compound & symmetry & system & functional & remark & result \\
\hline
ordered Hf$_{0.2}$Ti$_{0.8}$N(110) slab & #139 & 6.4 Å film & TM & doubtful: it includes the strain energy of another functional's geometry & surface energy σ 1.63 J/m² \\
Fr2Na3LiP2 & Pm & - & DFT-HSE06 & - & computed bandgap energy 0.73 eV \\
AlGa$_{2}$Ni$_{3}$(11$\bar{2}$0) slab & #164 & 8.1 Å film & DFT-HSE06 & doubtful: it includes the strain energy of another functional's geometry & surface energy σ 1.43 J/m² \\
Al$_{4}$CO$_{4}$ & #36 & Co-on-Al substitution (CoAl) (site 3 of 3), 1 in 16 & DFT-HSE06 & - & computed widest DOS gap near the Fermi level E$_{F}$ 2.615 eV; computed E$_{gap}$ (HOMO-LUMO) 2.615 eV; total spin magnetic moment of the cell 4 μ_B; highest spin moment of any atom 2.864 μ_B \\
Sc2In3AlN6 & P31m & P substituting for N (next to 3 In and 1 Sc), 1 in 18 & MS2 & - & computed widest DOS gap near the Fermi level E$_{F}$ 1.188 eV; computed E$_{gap}$ (HOMO-LUMO) 1.188 eV \\
AuCu$_{3}$La$_{2}$As$_{4}$ & #115 & neutral As vacancy (VAs) (site 1 of 3), 40-atom cell & vdW-DF2 & - & mean density of states in a window of roughly ±0.4 eV centred on E$_{F}$ 0.234 states/eV per atom \\
Al$_{4}$Ga$_{3}$InSe$_{8}$ & #156 & Pb-on-Ga substitution (PbGa) (site 3 of 3), 1 in 9 & r2SCAN+D3(BJ) & doubtful & computed widest DOS gap near the Fermi level E$_{F}$ 0.854 eV \\
Mo$_{3}$Ti$_{4}$ & #12 & - & DFT-HSE06 & - & mean density of states in a window of roughly ±0.4 eV centred on E$_{F}$ 1.028 states/eV per atom \\